## ScInGa2O6 (R3)
revPBE results
calculated electronic band gap: 2.4 eV

## ordered AgTa0.5Nb0.5O3 (R3), fixed Na2TaNbO6 cell
PBE0@PBE results
calculated electronic band gap: 4.6 eV

## TaVS2Se2 (P3m1)
vdW-DF2 results
calculated electronic band gap: 0.0 eV

## SiNb2N3 (P-3m1), ε_biax = -1.2% in the (0001) plane
PBE results
calculated electronic band gap: 0.0 eV

## germanium-I
HSE06 results
calculated electronic band gap: 0.6 eV

## SrCuNiAs2 (I-4m2), under biaxial strain of +2.25% in the (110) plane, other dimensions fixed
PBE results
calculated electronic band gap: 0.0 eV

## La2Ni2I (P-6m2), ε_biax = -1.5% in the (11-20) plane
PBE results
calculated electronic band gap: 0.0 eV

## tin telluride (Fm-3m), fixed GeTe cell
HSEsol results
calculated electronic band gap: 0.0 eV
measured: unstrained SnTe (rock salt): band gap = 0.18 eV (300 K, direct)

## CaTiB4C4 (P4/m)
PBEsol results
calculated electronic band gap: 0.0 eV

## In2GaAlSe6 (Cm)
HSE06@PBE results
calculated electronic band gap: 1.2 eV

## 2H-AgGaO2 (P63/mmc)
GW (G0W0 from PBE) results
calculated electronic band gap: 2.1 eV
measured: AgGaO2 (β, cristobalite type): band gap = 2.18 eV

## Mn3RuGe4 (R3), at 4 gigapascals
r2SCAN results
calculated electronic band gap: 0.0 eV